According to HSE06+SOC, holes in AgAlSiTe4 (space group I-4, tetragonal) has a highest power factor over relaxation time (300 K) of 10 ×10¹⁰ W/(m K² s), a highest power factor over relaxation time (600 K) of 30 ×10¹⁰ W/(m K² s) and a highest power factor over relaxation time (900 K) of 44 ×10¹⁰ W/(m K² s).
At the HSE06+SOC level, electrons in SiAs4Se8 (space group F-43m, cubic) shows a highest power factor over relaxation time (300 K) of 7.9 ×10¹⁰ W/(m K² s), a highest power factor over relaxation time (600 K) of 21 ×10¹⁰ W/(m K² s) and a highest power factor over relaxation time (900 K) of 35 ×10¹⁰ W/(m K² s).
At the r2SCAN+SOC level, electrons in YPSe4 (space group P-1) shows a highest power factor over relaxation time (300 K) of 7.5 ×10¹⁰ W/(m K² s), a highest power factor over relaxation time (600 K) of 17 ×10¹⁰ W/(m K² s) and a highest power factor over relaxation time (900 K) of 26 ×10¹⁰ W/(m K² s).
At the r2SCAN+SOC level, electrons in Cs2SnSe3 (cesium tin selenide) (space group C2/m, monoclinic) shows a highest power factor over relaxation time (300 K) of 7.4 ×10¹⁰ W/(m K² s), a highest power factor over relaxation time (600 K) of 14 ×10¹⁰ W/(m K² s) and a highest power factor over relaxation time (900 K) of 17 ×10¹⁰ W/(m K² s).